HSE06 on r²SCAN geometries gives an In atom (bonded to 6 O; 3.66 Å from the defect) at an O vacancy (charge 0; the missing O was bonded to 1 Ga and 3 Zn; nearest metals Zn at 1.5 Å, Zn at 1.6 Å, Zn at 1.6 Å, Ga at 2.7 Å and In at 3.5 Å) in amorphous In-Ga-Zn-O (In:Ga:Zn = 1:2:1) (remark: such values missed their lab check, which had only other elements; a learned potential made the glass) a quadrupole coupling C_Q of ¹¹⁵In of -214 MHz. HSE06 on r²SCAN geometries gives an In atom (neighbours O at 2.07, 2.12, 2.24, 2.25, 2.28 and 2.34 Å; nearest metal Zn at 3.00 Å; 3.44 Å from the defect) at interstitial H (charge 0; as H on metal; nearest metals Zn at 1.7 Å, Zn at 1.7 Å, Zn at 2.6 Å, Zn at 2.8 Å and Zn at 3.1 Å) in amorphous In-Ga-Zn-O (In:Ga:Zn = 2:1:3) (remark: a learned potential made the glass; this form is never the stable one in HSE06) a net s spin on the atom (in its PAW sphere) of -0.001 electrons, a net p spin on the atom (in its PAW sphere) of -0.001 electrons and a net d spin on the atom (in its PAW sphere) of 0.000 electrons. rev-vdW-DF2 gives the reaction SiIN(CH3)2* → SiN(CH3)2* + I* on Si/Ti-terminated C54-TiSi2(131) (axes a < b < c) (remark: the barrier may be far too high, as the path may not begin at the reactant's lowest pose; the path may not begin at the reactant's pose; the saddle is mainly another motion than the bond's breaking) a Si-I distance in the transition state (breaking bond) of 2.64 Å, a magnitude of the transition state's imaginary frequency (rigid slab) of 25 cm-1, a net Bader charge on the adsorbate in the transition state of -0.45 e and a zero-point correction to the forward barrier of -0.02 eV. optB88-vdW on rev-vdW-DF2 geometries gives an ordered monolayer of the thiol C2H6S (R-SH → RS* + ½ H2, R = ethyl) on bare (111)-oriented nickel surface (surface density 5.5 molecules per nm², 2 in each cell) (remark: not checked against measurements; noisy by about 0.05 eV) a work function of the uncoated surface of 5.38 eV. ωB97M(2) with measured sublimation enthalpies and rev-vdW-DF2's formation energy of the solid gives the reaction 3 Ir(acac)(CO)2(g) + 5 SiH4(g) → Ir3Si5(s) + 3 CH3C(O)CHCCH2(g) + 3/2 CO2(g) + 9/2 CO(g) + 10 H2(g) + 3/2 H2O(g) (acac: acetylacetonate) (remark: the same calculation in ωB97M-V missed its lab check) a reaction enthalpy at 298 K of 2.65 eV. r²SCAN-D4/SMD//B3LYP-D4 predicts that Si–Si bond scission by HF2⁻ in water for the silicon model cluster SiH2(OH)–SiF3 (3 additional explicit H₂O, etchant at 1 mol L⁻¹, associative reaction path) (remark: this method missed its lab check; in ωB97M-V/SMD it lies below a neighboring minimum, so is no barrier from that side) has a Gibbs energy of the fourth transition state relative to the separated reactants (H transfer, 25 °C) of -16.1 kJ/mol. ωB97M-V//r²SCAN+rVV10 predicts that Mo(CO)6 adsorbed on amorphous SiO2 with 4.1 Si-CH3 per nm² (coverage 0.69 per nm², intact) (remark: not checked against measurements; one small patch, and a learned potential made the glass) has an adsorption energy (negative if bound) of -0.59 eV. binary-encounter-Bethe (BEB) theory on Hartree-Fock orbitals with an ωB97M-V threshold predicts that gaseous InMe3(CO) (name: carbonyltrimethylindium) (remark: not checked against measurements) has a total electron-impact ionization cross section at 10 eV of 0.389 Å², a total electron-impact ionization cross section at 12 eV of 1.11 Å², a total electron-impact ionization cross section at 15 eV of 2.42 Å², a total electron-impact ionization cross section at 20 eV of 5.81 Å², a total electron-impact ionization cross section at 30 eV of 10.7 Å² and a total electron-impact ionization cross section at 50 eV of 15.1 Å². B2GP-PLYP-D3(BJ)//ωB97X-D3(BJ) predicts that gaseous TaMe (name: methyltantalum) (remark: the singlet is spin-contaminated, so the true gap is probably about twice this) has an electronic energy of the singlet relative to the triplet of 0.32 eV. ωB97M-V//ωB97X-D3(BJ) gives the gas-phase dissociation GeMe(OH)⁺ → GeMe + OH⁺ (remark: not checked against measurements) a dissociation energy at 0 K of 8.92 eV. r²SCAN on HSE06 geometries gives Zn on Si's site next to interstitial Fe in diamond cubic Si (space group Fd-3m) (charge -1, spin 3/2, about C3v symmetry, nucleus: Si with 4 Si at 2.35 to 2.39 Å and 1 Fe at 2.80 Å, 2.8 Å from the atom with the most spin, mean of 3 alike) (remark: the isotropic part lacks core polarization) an isotropic ²⁹Si hyperfine coupling a of -6.33 MHz and an axial ²⁹Si hyperfine coupling b (A∥ = a + 2b) of 0.94 MHz. HSE06 on r²SCAN+rVV10 geometries gives ZrO2:Gd,Ge (antipolar Pbca, Gd = 6.25% of cations, Ge = 3.12% of cations, compensating V_O = 1.56% of O sites) (no applied stress, one SQS realization with cell contents Zr29Gd2GeO63) (remark: not checked against measurements; 4f levels left out) a highest filled level relative to the polar Pca21 phase's (aligned at the anions) of -0.14 eV and a lowest empty level relative to the polar Pca21 phase's (aligned at the anions) of -0.17 eV. r²SCAN+rVV10 predicts that Ca-substituted polar orthorhombic HfO2 with Ca on 3.12% of cation sites and 1.56% of the O sites vacant to compensate it (lattice-matched to the polar phase's (111) plane under +1% biaxial strain, own minimum-energy orientation, cation disorder from a single Hf31CaO63 SQS) has a volume per cation site of 33.67 Å³ and a mean in-plane stress (positive if tensile) of 3.7 GPa. PBEsol predicts that Ca-substituted polar orthorhombic ZrO2 with Ca on 3.12% of cation sites and 1.56% of the O sites vacant to compensate it (-3% biaxially strained (001) film, disorder represented by a single Zr31CaO63 SQS, concerted polarization flip, polar and spacer layers exchanging roles) (remark: not checked against measurements) has a switching barrier of 46.0 meV per formula unit, an energy of the reversed state relative to the start, with the dopants left in place of 26.0 meV per formula unit and a spontaneous polarization (half the charge switched along c) of 58.2 μC/cm². r²SCAN+rVV10 predicts that hexafluorobutadiene adsorbed on AlN(0001), with NH2 on three in four of the top Al atoms and NH3 on the rest (molecularly adsorbed at 1.00 per nm²) (remark: the slab has an unscreened polarization field; at best metastable, as a reacted form is lower in r2SCAN+rVV10) has a shortest nonbonded distance from adsorbate C to surface H of 2.72 Å. r²SCAN-D4//ωB97X-D3(BJ) predicts that the reactant complex of the gas-phase ligand exchange Ir(acac)(cod) + BH3 → IrH(cod) + BH2OC(CH3)(CHC(CH3)(O)) (singlet; acac: acetylacetonate, cod: 1,5-cyclooctadiene) (remark: not checked against measurements) has an enthalpy at 298 K relative to the separated reactants of -61.9 kJ/mol. rev-vdW-DF2 gives the sublimation of solid NbOCl3 to gaseous NbOCl3 (chain polymer in P-421m, Z(primitive) = 4) (remark: this method missed its lab check on differences between like compounds; probably too high, as the crystal has no thermal expansion or disorder; the crystal's vibrations may need more k-points) a sublimation entropy at 298 K and 1 bar of 203 J/(mol K). ωB97M-V without VV10//ωB97X-D3(BJ) predicts that gaseous Hf(NCO)3 (name: tris(isocyanato)hafnium) (remark: not checked against measurements) has a mean static electronic polarizability of 17.4 Å³. RPBE//rev-vdW-DF2 gives the reaction Co(iPr-dad)2(g) + Al(C2H5)3(g) → CoAl(s) + 9 C2H4(g) + 4 HCN(g) + 7/2 H2(g) (iPr-dad: 1,4-diisopropyl-1,4-diazabutadiene) (remark: this method missed its lab check, putting depositions too far uphill) an electronic reaction energy of 8.93 eV, a reaction free energy with each gas at 1 bar (200 °C) of -3.16 eV, a reaction free energy with each gas at 1 bar (300 °C) of -5.33 eV and a reaction free energy with each gas at 1 bar (400 °C) of -7.48 eV. LDA gives HfO2 in the polar orthorhombic Pca2_1 phase ((111)-oriented film under -3% epitaxial (biaxial) strain, coherent switching in which polar and spacer layers interchange) (remark: the same calculation in r2SCAN+rVV10 missed its lab check; real films switch at far lower fields) an intrinsic coercive field from the path's steepest slope (forward) of 12.9 MV/cm and an intrinsic coercive field from the path's steepest slope (backward) of 12.9 MV/cm. r2SCAN gives an O atom (bonded to 1 In, 1 Ga and 1 Zn; 3.17 Å from the defect) at interstitial H (charge -1; as H on metal; nearest metals Zn at 1.8 Å, In at 1.9 Å, In at 2.8 Å, Zn at 3.1 Å and Ga at 3.3 Å) in amorphous In-Ga-Zn-O (In:Ga:Zn = 3:1:2) (remark: such values missed their lab check; a learned potential made the glass; usually not the lowest form at this charge; the sign means little, as η is near 1) a quadrupole coupling C_Q of ¹⁷O of -4.78 MHz and a field-gradient asymmetry η of 0.99. ωB97M(2)//PBE0-D3(BJ) predicts that the gas-phase reaction [Sb(OiPr)3]2 → 2 Sb(OiPr)3 (remark: not checked against measurements) has a dissociation enthalpy at 298 K of 59.8 kJ/mol. r2SCAN gives Mo-doped Σ7 (21-30)[0001] symmetric tilt grain boundary of hcp Ru (replacing ruthenium 0.8 Å from the grain-boundary plane, one solute atom for every 0.61 nm²) (remark: this method missed its lab check) a segregation energy from a substitutional site in bulk Ru (negative if bound) of -0.32 eV. ωB97M-V//ωB97X-D3(BJ) gives gaseous ZrOBr2 (name: dibromooxozirconium) (remark: not checked against measurements) a vertical ionization energy of 10.92 eV, an adiabatic ionization energy of 10.09 eV, a vertical electron affinity of 1.95 eV, an adiabatic electron affinity of 2.12 eV and an anion vertical detachment energy of 2.24 eV. r²SCAN+rVV10 with PBEsol's Born charges and ε∞ gives Ge-substituted perovskite SrTiO3 (1 Ge on Ti sites per 4 formula units) (stress-free P4/m reference state, axes apc ≤ bpc ≤ cpc, monodomain at 0 K, fixed-strain boundary conditions) (remark: this method missed its lab check; omits the quantum motion that keeps real SrTiO3 non-polar) a mean static permittivity of 142, a static permittivity along a of 159, a static permittivity along b of 159 and a static permittivity along c of 109. r²SCAN+rVV10//rev-vdW-DF2 predicts that the reaction MoO2Cl2* → MoOCl2* + O* on Si-terminated tetragonal MoSi2(112) precovered with 16.9 Si per nm² (1.24 nm² cell) (remark: the same calculation in rev-vdW-DF2 missed its lab check on clean surfaces' barriers; the layer has a lower arrangement that the search missed; the saddle has no imaginary mode on a rigid slab; the surface itself rearranges; counts from the reactant's rearranged layer; the top may be too high, as its layer is in a higher form than the reactant's; the clean surface was searched harder than the layer; the saddle is mainly another motion than the bond's breaking; further bonds break past the saddle) has an energy of the transition state less that on the clean surface, both relative to the gas of 0.43 eV. CCSD(T)//ωB97X-D3(BJ) predicts that gaseous CH2FCN (name: fluoroacetonitrile) has a vertical ionization energy of 13.08 eV and an adiabatic ionization energy of 12.64 eV. transition-state theory on RPBE with r²SCAN+rVV10's prefactor gives a single Cu adatom on Cu(100) with 25% of the surface-layer atoms replaced by Zr (remark: not checked against measurements; a lower route may have been missed; the adatom is metastable, as it's lower once it enters or rearranges the surface; the adatom is partly embedded, or the surface buckles under it; the added element's arrangement is assumed) a rate per path of hopping in the easiest direction (25 °C) of 900 s⁻¹, a rate per path of hopping in the easiest direction (100 °C) of 88000 s⁻¹, a rate per path of hopping in the easiest direction (250 °C) of 1.6e+07 s⁻¹ and a rate per path of hopping in the easiest direction (400 °C) of 2.9e+08 s⁻¹. HSE06 gives a Ga vacancy decorated with 3 H near the a-Al2O3/a-InGa3Zn2O8 heterointerface (distance from interface 1 into the amorphous InGa3Zn2O8: 2.2 Å) (remark: one site in one model; a metastable level; the glass itself may hold the carrier; includes a wider rearrangement of the stack; this method missed its lab check) a transition level above valence band of amorphous InGa3Zn2O8 (+1/0) of 0.55 eV. PBE0-D3(BJ)/SMD//B3LYP-D4 gives the aqueous cleavage of the Si-H bond of Si(SiH3)(CH3)(OH)-H (a cluster model of silicon with carbon) by OH⁻ (3 further explicit waters, etchant at 1 mol/L, associative path) (remark: this method missed its lab check; the change with temperature is unreliable) a log10 of the Eyring rate per bond in s⁻¹ (80 °C, 1 mol/L of etchant) of 3.8. HSE06 on r²SCAN geometries predicts that a Zn atom (bonded to 4 O; 3.93 Å from the defect) at an O vacancy (charge 0; the missing O was bonded to 3 In; nearest metals In at 1.8 Å, In at 1.9 Å, In at 2.7 Å, Zn at 3.0 Å and Zn at 3.3 Å) in In-Zn-O in the amorphous phase (In:Zn at. ratio 1:1) (remark: such values missed their lab check; a learned potential made the glass) has a quadrupole coupling C_Q of ⁶⁷Zn of -9.7 MHz. r2SCAN gives Nb (space group Im-3m) (in tension along [100], other stresses relaxed) (remark: past the first instability in r2SCAN) a volume change (at 20% tensile strain) of 6.3 %.